Calculated properties

clean (100)-oriented TiN surface, surface Ti atom (bonded to 5 N, and to C of the adsorbate; 0.1 Å below the adsorbate-free surface's top heavy atom) beside intact adsorbed (benzene)(1,3-cyclohexadiene)ruthenium, adsorbed at an areal density of 0.86/nm²
functional: r2SCAN ΔSCF on r2SCAN+rVV10 geometries
remark: its lab check passed, but had no case like this; partly dissociated, with a bond stretched by over 18%
Ti 2p3/2 chemical shift referenced to the substrate's own Ti 2p3/2 line: 0.07 eV
Ti 2p3/2 core-level shift excluding final-state screening, relative to the same line of the substrate: 0.15 eV
final-state (screening) contribution to the Ti 2p3/2 binding energy shift from the substrate line: -0.08 eV

bare (001) surface of C54-TiSi2, surface Ti atom (bonded to 6 Si, and to N of the adsorbate; 0.1 Å below the adsorbate-free surface's top heavy atom) beside intact adsorbed N2, adsorbed at an areal density of 0.64/nm²
functional: PBEsol ΔSCF on r2SCAN+rVV10 geometries
remark: its lab check passed, but had no case like this; the thin slab distorts; the surface is metastable, as it has a lower form; a bond of the surface opens
Ti 2p3/2 chemical shift referenced to the substrate's own Ti 2p3/2 line: 0.43 eV